Computed values

SCAN run on Ir₃ZnGa₂ (space group P4/mmm, tetragonal) finished: density of states within about 0.2 eV of the Fermi energy = 0.155 states/eV per atom